According to r²SCAN ΔSCF on r²SCAN+rVV10 geometries, a surface Al atom (bonded to 6 O; 0.7 Å below the adsorbate-free surface's top heavy atom) beside reacted SF4 (split into F3S (on O) and F (on Al)) on bare α-Al2O3(0001) (coverage 0.73 per nm²) (remark: its lab check passed, but had no case like this; other products may be lower) has an aluminum 2p3/2 core-electron binding energy shift (ΔCEBE) from the same level in the substrate of -0.17 eV, an initial-state component of the Al 2p3/2 binding energy shift with respect to the substrate line of -0.30 eV and a final-state component of the Al 2p3/2 CLS (referenced to the substrate line) of 0.13 eV.